Calculated properties

Compound, Space group, System, Theory, Remark, Result
amorphous Ga-Zn oxide (Ga:Zn = 5:1), -, "O atom (bonded to 2 Ga and 1 Zn at 1.86 to 1.89 Å), defect-free, quenched sample 5", r2SCAN with semicore states, such values missed their lab check; a learned potential made the glass, C_Q (e²qQ/h) of ¹⁷O 5.21 MHz
N(CH3)2-precovered Mo(321) (3.6 N(CH3)2 per nm²) with adsorbed SiH3SiH2, -, 1.11 nm² of surface per periodic cell, RPBE//rev-vdW-DF2, the same calculation in rev-vdW-DF2 missed its lab check on clean surfaces; an adsorbed state may be short-lived, formation energy relative to SiH4(g) and H2(g) 0.68 eV
α-Al2O3, -, "hafnium dopant on an aluminum site paired with a magnesium dopant on an aluminum site (HfAl–MgAl), charge 0, atom: Hf with 6 O at 1.95 to 2.15 Å, part of the defect", r2SCAN, -, Hf Bader charge q (ground state) 2.59 e
a bilayer of HfSSe (Se-Hf-S from the bottom) on GaSe in AbbA CaB stacking, -, "sites lettered from the bottom, anions in capitals, strained to a common lattice", HSE06-D3(BJ) on r2SCAN+rVV10 geometries, not checked against measurements, electrostatic potential step Δφ across the slab (vacuum above minus below) 98.2 mV
CH on the Sc/Si-terminated ScSi(010) surface (c < a < b setting), -, -, rev-vdW-DF2, this method missed its lab check, formation energy relative to CH4(g) and H2(g) 1.34 eV
a-InGaZnO (In:Ga:Zn = 10:1:1), -, "O atom (bonded to 3 In; 3.62 Å from the defect) at interstitial H (charge -1; as a hydroxyl; nearest metals In at 2.5 Å, In at 2.7 Å, In at 2.8 Å, Ga at 2.8 Å and Ga at 2.9 Å)", r2SCAN, "such values missed their lab check; a learned potential made the glass; it may ionize in a larger cell; metals trap two of the electrons, and in HSE06 such forms are almost never as stable as charge +1", C_Q (e²qQ/h) of ¹⁷O 5.82 MHz; electric field gradient asymmetry parameter 0.41
amorphous SiO2 structure of typical density obtained via bond-switching moves, -, "one HCl molecule, at one cell's bottleneck, in a ring of 7 Si and 7 O atoms, centred 2.36 Å from the nearest atom of the undisturbed glass, closest contact H to O 1.47 Å", PBE0-D3(BJ) on r2SCAN+rVV10 geometries, not checked against measurements; the glass is a bond-switching model, "permeation barrier (highest point on the lowest-barrier path through the glass, relative to the free gas) 1.02 eV; Ea for diffusion (highest transition state on the easiest route through the glass vs. the most stable site) 1.39 eV"
RhAl, "Pm-3m, No. 221", "freestanding 5.05 nm thick membrane with (110) surface orientation, made, at 300 K, for charge transport in the [1-10] direction in a slab of 24 atomic planes", RPBE on rescaled r2SCAN geometries, not checked against measurements, ballistic conductance per unit width at E − EF = -0.2 eV 22.4 G₀/nm; ballistic conductance per unit width at E − EF = -0.1 eV 23.0 G₀/nm; ballistic conductance per unit width at E − EF = +0.1 eV 27.8 G₀/nm; ballistic conductance per unit width at E − EF = +0.2 eV 33.0 G₀/nm
"tetragonal (P42/nmc) phase of Hf0.5Zr0.5O2 doped with Ba on 3.12% of cation sites, with 1.56% of the O sites vacant for charge compensation", -, "epitaxially strained to the (111) plane of the polar phase at 0% biaxial strain, in its own lowest-energy orientation, single Zr16Hf15BaO63 SQS", r2SCAN, "the same calculation in r2SCAN+rVV10 missed its lab check; the tetragonal cell is distorted, and is tetragonal only on average", energy above the polar Pca2_1 film 43.0 meV per formula unit
a-InGaZnO (In:Ga:Zn = 2:1:1), -, "In atom (bonded to 5 O; 3.98 Å from the defect) at an O vacancy holding one H (charge -1; as H on metal; the missing O was bonded to 1 In, 2 Ga and 1 Zn; nearest metals Ga at 1.6 Å, Ga at 1.6 Å, Zn at 2.1 Å, In at 2.1 Å and In at 3.7 Å)", HSE06 on r2SCAN geometries, "such values missed their lab check, which had only other elements; a learned potential made the glass; it may ionize in a larger cell; metals trap two of the electrons, and in HSE06 such forms are almost never as stable as charge +1", quadrupole coupling constant C_Q of ¹¹⁵In 232 MHz
bare Cu2O(111), -, "reaction WF6 → WF5* + F* (dissociative adsorption), calculated in a cell of 1.24 square nanometers", r2SCAN+rVV10, -, highest occupied level of the slab relative to the vacuum level before the reaction -5.20 eV; slab LUMO energy relative to vacuum before the reaction step -4.31 eV
hexagonal La2O3, -, "zirconium dopant on a lanthanum site paired with a lanthanum vacancy defect (ZrLa–VLa), charge -2, atom: Zr with 5 O at 2.00 to 2.17 Å, part of the defect", HSE06 ΔSCF on r2SCAN geometries, "such values missed their lab check, which had only other elements", Zr 3d XPS chemical shift vs. Zr on the La site (q = +1) -0.60 eV